Calculated properties

Q: What does r2SCAN+rVV10 give for the reaction Zr(OCH3)4* → Zr vacancy + Zr(OCH3)4(g) at a top Zr atom (originally bonded to 6 F; already out on the surface, 6.4 Å from its lattice site) on fluorinated (-111) surface of monoclinic ZrO2 with 18.0 F atoms per nm² (rebuilt surface, 1.33 nm² simulation cell) (remark: not checked against measurements; includes a rearrangement of the surface; the surface has many rebuilt forms, and lower ones may exist; the surface is metastable, as it has a lower form)?
A: The energy to desorb the etch product is 3.86 eV.

Q: What does binary-encounter-Bethe (BEB) theory on G0W0 levels//ωB97X-D3(BJ) give for gaseous GeHCl2 (name: dichlorogermyl radical) (remark: not checked against measurements)?
A: The total electron ionization cross section at 70 eV is 10.8 Å², the total electron ionization cross section at 100 eV is 10.1 Å², the total electron ionization cross section at 200 eV is 7.60 Å², the total electron ionization cross section at 500 eV is 4.27 Å² and the total electron ionization cross section at 1000 eV is 2.54 Å².

Q: What does r²SCAN give for aluminum antimonide (F-43m) (tensile axis ∥ [111], all other σij = 0) (remark: not checked against measurements)?
A: The engineering strain at the peak of the tensile stress–strain curve is 17.5 %.

Task: estimate the B2GP-PLYP-D3(BJ)//ωB97X-D3(BJ) result for gaseous SeMe(OSiMe3) (name: methyl(trimethylsiloxo)selenium) (remark: not checked against measurements).
Answer: ionization energy without geometry relaxation 8.18 eV, adiabatic ionization potential 7.66 eV and adiabatic electron affinity (EA_a) 0.73 eV

Q: What does r2SCAN+rVV10//rev-vdW-DF2 give for the reaction HCOOH* → COOH* + H* on Ir(211) precovered with 1.6 acac per nm² (1.82 nm² cell, acac: acetylacetonate) (remark: the same calculation in rev-vdW-DF2 missed its lab check on clean surfaces' barriers; the layer has a lower arrangement that the search missed; counts from the reactant's rearranged layer; the top may be too high, as its layer is in a higher form than the reactant's; the search may have missed a lower arrangement of the layer; the clean surface's cell may differ in width; the clean surface's value is doubtful)?
A: The coverage-induced shift of the transition-state energy from its clean-surface value, both relative to the gas phase is 0.28 eV.

Q: What does LAK on r2SCAN geometries give for an O atom (neighbours Ga at 1.85 Å (which has 4 O), Zn at 2.09 Å (5 O), In at 2.10 Å (4 O); 3.0 Å from the defect) at an O vacancy holding one H (charge +1; as H on metal; the missing O was bonded to 3 In and 1 Ga; nearest metals Ga at 1.9 Å, In at 2.3 Å, In at 2.5 Å, In at 2.8 Å and In at 3.5 Å) in amorphous indium gallium zinc oxide with an atomic ratio of In:Ga:Zn = 10:1:1 (remark: such values missed their lab check; a learned potential made the glass; the sign means little, as η is near 1)?
A: The electric quadrupole coupling constant C_Q of the O-17 nucleus is -3.74 MHz and the quadrupolar asymmetry parameter ηQ is 0.99.

Task: estimate the rev-vdW-DF2 result for an ordered monolayer of the thiol C10H5F17S (R-SH → RS* + H*, R = 1H,1H,2H,2H-perfluorodecyl, H* on a surface anion) on clean MgO(100) surface (3.79 molecules/nm², 2 per cell) (remark: this kind of calculation missed its lab check; such changes were mostly too negative; protons moved, so the layer isn't quite the equation's product).
Answer: coating-induced vacuum level shift without band bending 2.07 eV

Task: estimate the r²SCAN result for fluorine substituting for oxygen in amorphous gallium zinc oxide with Ga:Zn = 5:1 (O site, d(Ga–O) = 1.85, 1.85, 1.89 Å in the defect-free cell) (remark: a learned potential made the glass; not checked against measurements; one site in one model; it settled at another place or with other bonds).
Answer: Fermi level, counted upwards from the conduction band minimum, at which the ion takes two electrons and parts into a neutral O vacancy and a distant ion (charge +1) 0.04 eV

Task: estimate the rev-vdW-DF2 with HSE06 band edges result for substitutional platinum on the lead site in tetragonal lead titanate (P4mm) (using elemental reference phases for the atomic chemical potentials) (remark: not checked against measurements).
Answer: ΔHf (EF = E_VBM + Eg/2) 2.94 eV and most stable charge state with the Fermi level at midgap 0.00 e

Task: estimate the PBEsol ΔSCF on r2SCAN+rVV10 geometries result for an O atom (bonded to Mo) of intact adsorbed MoO2Cl2 on hydroxyl-covered hexagonal La2O3(0001) bearing 10.0 OH groups per square nanometer (adsorbed at a surface density of 0.83 × 10¹⁴ per cm²) (remark: not checked against measurements; one of several forms of this termination; the surface is metastable, as it has a lower form; partly dissociated, with a bond stretched by over 18%; a bond of the surface opens; a little less sure, as it converged slowly).
Answer: ΔBE(O 1s) vs. O bonded to Mo in MoO2Cl2(g) -4.12 eV

Task: estimate the ωB97X-D3(BJ) result for the transition state for the gas-phase abstraction reaction Si(OCH3)4 + NH2 → Si(OCH2)(OCH3)3 + NH3 (on the doublet potential energy surface).
Answer: r_C–H (breaking bond) 1.29 Å, bond order (Mayer) of the C–H bond undergoing cleavage 0.62, d(N–H) of the forming bond 1.32 Å and Mayer bond order of the developing nitrogen–hydrogen bond 0.48

Task: estimate the optB88-vdW//rev-vdW-DF2 result for the reaction Ti(CH3CH(CH3)O)4(g) → Ti(s) + 4 C2H2(g) + 4 CO(g) + 10 H2(g) (remark: this method missed its lab check, putting depositions too far uphill).
Answer: electronic energy change of the reaction, ΔE 24.45 eV, reaction free energy at 200 °C with each gas at 1 bar 10.35 eV, reaction free energy at 300 °C with each gas at 1 bar 7.99 eV and reaction free energy at 400 °C with each gas at 1 bar 5.61 eV

Q: What does rev-vdW-DF2//r2SCAN+rVV10 give for the reaction AlCl3(py)* + pyridine(g) → AlCl3(py)2* (py = pyridine) at a top Al atom (originally bonded to 3 O) on bare (0001) face of alpha-phase Al2O3 (1.37 nm² slab cell) (remark: not checked against measurements; a state may be metastable; crowded by its periodic images)?
A: The ΔE of ligand uptake is -0.61 eV.

Task: estimate the r2SCAN+rVV10 result for the etch step (*O)3Si(OH) + H2O(g) → (*O)2Si(OH)2 + *OH (H2O breaking the Si-O back bond) on a-SiO2 slab carrying 1.4 free OH per nm² of surface (reaction site: Si, initial bonds to O: 1.62, 1.63, 1.65 and 1.66 Å, bond broken: 1.66 Å, cell area: 1.45 nm²) (remark: one patch of a glass that a learned potential made; one site of one small amorphous model; the surface is metastable, as it has a lower form).
Answer: newly formed Si–O bond distance in the product state 1.64 Å and newly formed O–H bond distance in the product state 0.97 Å

Task: estimate the HSE06 on r2SCAN+rVV10 geometries result for polar orthorhombic (Pca21) Hf0.5Zr0.5O2 with Lu on 6.25% of the cation sites and compensating vacancies on 1.56% of the O sites ((111) film at -2% biaxial strain, one quasi-random Hf15Zr15Lu2O63 cell, uniform polarization reversal through the tetragonal structure) (remark: not checked against measurements).
Answer: polarization reversal barrier 35.9 meV per formula unit

Q: What does HSE06 ΔSCF on r2SCAN+rVV10 geometries give for a surface Hf atom (bonded to 3 O, 4 F and H; 2.2 Å below the adsorbate-free surface's top heavy atom) beside intact adsorbed SiHMe3 on monoclinic HfO2(-111) fluorinated to 18.3 F atoms/nm² (adsorbed at a surface density of 0.76 × 10¹⁴ per cm²) (remark: its lab check passed, but had no case like this; the surface is metastable, as it has a lower form; its calibration, in a metal, may not carry over; a bond of the surface opens; less sure for a transition metal in a compound)?
A: The binding energy Eb of the hafnium 4f7/2 level with respect to the vacuum level of the surface without adsorbates (calibrated to one measured line) is 24.76 eV.